First-principles data

Calculations on a Mg–Cl defect pair (Mg_Ga–Cl_O) in monoclinic gallia (charge +1, spin 1/2, on the O site with 3 Ga at a mean 1.91 Å and the Ga site with 6 O at a mean 2.00 Å, about C1 symmetry) with HSE06 yield an integrated spin density summed over all Cl sites of 0.00 electrons, an integrated spin density summed over all Ga sites of -0.01 electrons, an integrated spin density summed over all Mg sites of 0.00 electrons and an integrated spin density summed over all O sites of 1.02 electrons.